Task: estimate the DD-PBE0 on HSE06 geometries result for F on O's site next to Mg on Hf's site in monoclinic HfO2 (space group P21/c) (charge 0, spin 1/2, on the O site with 3 Hf at a mean 2.08 Å, about C1 symmetry) (remark: this charge is never the stable one).
Answer: summed spin population Σρ(F) 0.00 electrons, summed spin population Σρ(Hf) -0.03 electrons, summed spin population Σρ(Mg) 0.00 electrons and summed spin population Σρ(O) 1.03 electrons